{"formula": "As2OS2", "sg": "#2", "case": "orbitals: As O S", "xc": "r2SCAN+rVV10", "S p-projected share of the highest occupied states of the isolated monolayer [%]": 49, "relative As-s weight at the conduction band edge of the isolated layer [%]": 7, "As p contribution to the monolayer conduction band minimum [%]": 50, "relative O-s weight at the conduction band edge of the isolated layer [%]": 0.00, "O p contribution to the monolayer conduction band minimum [%]": 0.00, "relative S-s weight at the conduction band edge of the isolated layer [%]": 4}